| Crystal | Space group | System | Functional | Remark | Result |
|---|---|---|---|---|---|
| Cd2Hg2SeS2Te | Pm, #6 | +2% uniaxial deformation along [010] | GGA-PBEsol | without LO-TO splitting | highest optical phonon frequency at Γ 260 cm-1 |
| TiPtAuLi | I-4m2 | - | PET-MAD-S 1.6 (machine-learned potential) | - | mean atomic volume 15 Å^3/atom |
| HfTaMoRu | P4mm, #99 | - | SevenNet-l3i5 (machine-learned potential) | - | formation energy -0.4 eV/atom |
| HfSn2O6 | P-31m, #162 | +1.2% uniaxial deformation along [0001] | N12 | without LO-TO splitting | highest optical phonon frequency at Γ 712 cm-1 |
| Ge2NiH6 | P-3m1, #164 | - | rVV10 | - | computed bandgap 0.0 eV |
| CaCu2In | P4/mmm, #123 | - | GGA-PBEsol | - | minimum optical phonon frequency ω_min at the Γ point (imaginary modes negative) 13.46 cm-1 |
| Ga2AlPAs2 | I-4m2, #119 | - | SCAN+rVV10 | - | mean atomic volume 22 Å^3/atom |
| In2GaAsSb2 | P3m1, #156 | - | r²SCAN | - | formation energy -0.3 eV/atom |
| C2INO | P-1, #2 | at 4 GPa | rVV10 | - | mean atomic volume 16 Å^3/atom |
| BaTa2O6 | P-31m | - | GGA-PBEsol | without LO-TO splitting | highest optical phonon frequency at Γ 759 cm-1 |
| Ni3Pd | I4/mmm, #139 | - | LDA | - | DOS near E_F (about ±0.2 eV) 1.739 states/eV per atom; Fermi-surface average of v_F 2.337 10⁵ m/s; spin polarization near the Fermi level -76.56 %; maximum local spin moment 0.694 μ_B |
| CuGaI4 | I-4, #82 | at 1 GPa | HSE | - | volume change -11.16 % |
| HfPt6Ga | P4/mmm | - | MS0 | - | computed bandgap 0.0 eV |
| Y4HfRu | P4/mmm, #123 | - | TM | - | mean atomic volume 26 Å^3/atom |
| SrGaP | P4/nmm, #129 | lattice parameters set to SrSnP values | vdW-DF-cx | - | DOS near E_F (about ±0.2 eV) 0.202 states/eV per atom |
| tetragonal LaVO4 | I41/amd | - | r²SCAN | - | G_Hill 35.55 GPa; Hill Young's modulus E_H 96.78 GPa; elastic stiffness constant C11 200.4 GPa; elastic stiffness constant C12 36.49 GPa; elastic stiffness constant C13 78.66 GPa; elastic stiffness constant C33 293.9 GPa |
| SrBi2S6 | P-31m, #162 | -1% uniaxial deformation along [1-100] | GGA-PBEsol | - | mean atomic volume 27 Å^3/atom |
| Ni3CuAl2 | P3m1, #156 | - | r²SCAN | - | magnetic moment per atom 0.1 μB/atom |
| Ga2Al2N3Sb | Cmm2, #35 | - | mBEEF | - | DOS near E_F (about ±0.2 eV) 0.325 states/eV per atom |
| Sr2CoZnO2Se2 | P3m1, #156 | - | optB88-vdW+U | not the ground state | magnetic moment per atom 0.4 μB/atom |
| Ta2WZn | P4/mmm, #123 | - | HSE | - | mean atomic volume 16 Å^3/atom |
| VAg2 | P6/mmm | - | SevenNet-0 (machine-learned potential) | not the ground state | mean atomic volume 17 Å^3/atom |
| zincblende magnesium selenide | - | (001) biaxial strain, ε = -1.2% | PET-OMAD-S (machine-learned potential) | - | strain energy per atom 0.768 meV per atom; mean biaxial stress (tension positive) -0.398 GPa |
| Sr2Ag | Pnnm, #58 | - | OFR2 | - | DOS near E_F (about ±0.2 eV) 0.719 states/eV per atom |